compound; space group; method; remark; result
tetragonal BaAu₂F₈; I4̄; r2SCAN; with most of the surface rearranged; "elongation of the equilibrium shape 1.03; flatness of the equilibrium shape 1; share of the equilibrium shape on its main form of face 44 %; mean surface energy of the equilibrium shape 0.303 J/m²; formation energy of a 5 nm particle -2.064 eV per atom"
orthorhombic PrGeBi; Cmcm; r2SCAN+rVV10; -; "elongation of the equilibrium shape 1.02; flatness of the equilibrium shape 1.15; share of the equilibrium shape on its main form of face 23 %; mean surface energy of the equilibrium shape 0.88 J/m²; formation energy of a 5 nm particle -0.598 eV per atom; sphericity of the equilibrium shape 0.95"
Li4Ca2MgSi2N6; C2/m; r2SCAN+rVV10; -; "elongation of the equilibrium shape 1.01; flatness of the equilibrium shape 1.384; share of the equilibrium shape on its main form of face 35 %; mean surface energy of the equilibrium shape 1.30 J/m²; formation energy of a 5 nm particle -1.068 eV per atom; sphericity of the equilibrium shape 0.88"
tetragonal Nb₄VSi₃; I4/mcm; r2SCAN; -; "elongation of the equilibrium shape 1; flatness of the equilibrium shape 1.052; share of the equilibrium shape on its main form of face 30 %; mean surface energy of the equilibrium shape 2.48 J/m²; formation energy of a 5 nm particle -0.419 eV per atom; sphericity of the equilibrium shape 0.98"
orthorhombic Cu₂GeSe₂S; Imm2; r2SCAN+rVV10; -; "elongation of the equilibrium shape 1.1; flatness of the equilibrium shape 1.08; share of the equilibrium shape on its main form of face 48 %; mean surface energy of the equilibrium shape 0.48 J/m²; formation energy of a 5 nm particle -0.226 eV per atom; sphericity of the equilibrium shape 0.88"
hexagonal Rh₇B₃; P6₃mc; r2SCAN; -; "elongation of the equilibrium shape 1; flatness of the equilibrium shape 1; share of the equilibrium shape on its main form of face 37 %; mean surface energy of the equilibrium shape 2.23 J/m²; formation energy of a 5 nm particle -0.068 eV per atom; sphericity of the equilibrium shape 0.98"
orthorhombic Nd₃Sb₂Se; Immm; r2SCAN+rVV10; -; "elongation of the equilibrium shape 1; flatness of the equilibrium shape 1.002; mean surface energy of the equilibrium shape 0.70 J/m²; formation energy of a 5 nm particle -1.495 eV per atom; sphericity of the equilibrium shape 0.81"
Ca4Fe9O17; C2; r2SCAN; -; "elongation of the equilibrium shape 1.158; flatness of the equilibrium shape 1.03; share of the equilibrium shape on its main form of face 26 %; mean surface energy of the equilibrium shape 1.07 J/m²; formation energy of a 5 nm particle -2.000 eV per atom; sphericity of the equilibrium shape 0.92"
orthorhombic Mn₅Os₃; Cmmm; r2SCAN; -; "elongation of the equilibrium shape 1; flatness of the equilibrium shape 1.03; mean surface energy of the equilibrium shape 2.403 J/m²; formation energy of a 5 nm particle 0.178 eV per atom; sphericity of the equilibrium shape 0.95"
Rb2TiSi3O9; P63/m; r2SCAN; with most of the surface rearranged; "elongation of the equilibrium shape 1.492; flatness of the equilibrium shape 1; share of the equilibrium shape on its main form of face 50 %; mean surface energy of the equilibrium shape 1.05 J/m²; formation energy of a 5 nm particle -2.852 eV per atom; sphericity of the equilibrium shape 0.92"
monoclinic Hf₂Te; C2/m; r2SCAN; -; "elongation of the equilibrium shape 1.55; flatness of the equilibrium shape 1.37; share of the equilibrium shape on its main form of face 41.7 %; mean surface energy of the equilibrium shape 0.91 J/m²; formation energy of a 5 nm particle -0.373 eV per atom; sphericity of the equilibrium shape 0.84"
stannite-type Cu₂ZnSiTe₄; -; r2SCAN+rVV10; -; "elongation of the equilibrium shape 1; flatness of the equilibrium shape 1.066; share of the equilibrium shape on its main form of face 41 %; mean surface energy of the equilibrium shape 0.55 J/m²; formation energy of a 5 nm particle -0.093 eV per atom; sphericity of the equilibrium shape 0.95"